Computed values

r2SCAN gives Rh$_{4}$CuAl$_{3}$ in No. 47 an electronic density of states near the Fermi level (within about 0.4 eV) of 0.384 states/eV per atom.

mBEEF gives ScAlTe$_{2}$ in No. 187 (superlattice with 2/2 periodicity) a calculated VBM–CBM gap of 0.00 eV.

LDA gives ordered Ta$_{1.5}$Nb$_{1.5}$Pt in No. 155 (superlattice with 1/1 periodicity) (remark: doubtful: it includes the strain energy of another functional's geometry) a formation energy from the elements of -0.40 eV atom⁻¹.

r2SCAN gives CaBiSbO$_{4}$ in No. 8 (superlattice with 1/1 periodicity) a median of the optical transition energies of 6.730 eV.

r2SCAN predicts that K2AlInSb2 in Cm (3 + 3 superlattice) has an electron effective mass of 0.25 m_e.

PBEsol gives YBiO$_{3}$ in No. 156 (superlattice with 1/1 periodicity) a harmonic average of the effective mass of holes over crystal directions of 0.587 m_e, a G$_{H}$ of 41.21 GPa, a Hill-averaged Young's modulus of 112.1 GPa, a frequency of the highest optical mode at Γ in the computed cell of 458.1 cm⁻¹, a Hill-averaged Poisson ratio of 0.359 and a longitudinal wave velocity of the polycrystalline aggregate of 4.835 km s⁻¹.

r2SCAN gives Pd4Al3Ga3 in P2/m (1 + 1 superlattice) an electronic density of states near the Fermi level (within about 0.4 eV) of 0.228 states/eV per atom.

PBEsol predicts that MgZnO2 in P4/mmm (3 + 3 superlattice) has a G$_{H}$ of 93.65 GPa, a Hill-averaged Young's modulus of 238.1 GPa, a Hill-averaged Poisson ratio of 0.271, a longitudinal wave velocity of the polycrystalline aggregate of 7.506 km s⁻¹, a v$_{t}$ (polycrystal) of 4.206 km s⁻¹ and a Debye temperature (elastic) of 657.1 K.

MS-PBEl predicts that NbPd$_{2}$Al in No. 194 (remark: doubtful: it includes the strain energy of another functional's geometry) has a formation energy from the elements of -0.56 eV atom⁻¹.

PBEsol predicts that La$_{2}$Ni$_{4}$InPb in No. 25 (superlattice with 1/1 periodicity) has an electronic density of states near the Fermi level (within about 0.4 eV) of 0.700 states/eV per atom.

HSE06 gives Ti$_{4}$CrMoCo$_{2}$ in No. 123 (superlattice with 1/1 periodicity) a magnetic moment per atom of 0.46 μ_B/atom.

TASK predicts that cubic perovskite LAO has an electron effective mass of 0.59 m_e.

PET-OMAD-S (machine-learned potential) predicts that Zr$_{8}$Rh$_{2}$CuAg in No. 51 (superlattice with 2/2 periodicity) has a K$_{0}$ of 122 GPa.

PBEsol+DMFT gives NbZn$_{2}$Tl in No. 123 a highest long-lived on-site d-electron moment in the paramagnetic (PM) phase of 0.104 μ_B, a max. instantaneous d moment of 1.761 μ_B and a mass enhancement m*/m of 1.111.

GAM gives FeNi$_{2}$W in No. 123 an electronic density of states near the Fermi level (within about 0.4 eV) of 0.808 states/eV per atom.

PBEsol gives Ta5Ru in Cmmm a v$_{t}$ (polycrystal) of 2.276 km s⁻¹ and a Debye temperature (elastic) of 297.0 K.